Computed values

hexagonal VMo3N4 (space group No. 187) / DFT-PBEsol / energy of formation: -0.79 eV/atom
orthorhombic Sr2SnS4 (space group No. 40) / DFT-HSE06 / energy of formation: -1.54 eV/atom
monoclinic ZrNbSi2O7 (space group No. 5) / DFT-r2SCAN (remark: doubtful: a missing or small moment may come from starting with too little spin, or none) / density of states within about 0.4 eV of the Fermi level: 0.259 states/eV per atom
orthorhombic YCoRuP2 (space group No. 22) / DFT (LDA) / calculated band gap: 0.00 eV
CaGe2O5 (space group P-1), +2% biaxial strain in the (100) plane / DFT-PBEsol / mean in-plane stress, positive in tension: 5.384 GPa
orthorhombic Cu2CdGeS2Te2 (space group No. 42) / DFT-HSE06 (remark: without LO-TO splitting) / top optical phonon: 335 cm-1
monoclinic Cu2HgGeTe3Se (space group No. 8) / DFT-PBEsol / density of states within about 0.4 eV of the Fermi level: 0.150 states/eV per atom / highest zone-centre vibration of the computed cell: 232.9 cm⁻¹
tetragonal ZrAlZn (space group No. 107) / DFT-r2SCAN / density: 5.852 g/cm³ / mean distance to the nearest neighbour: 2.762 Å / lattice constant a: 3.064 Å / lattice constant c: 11.10 Å / mean distance from the Al site to its 13 nearest neighbours: 2.947 Å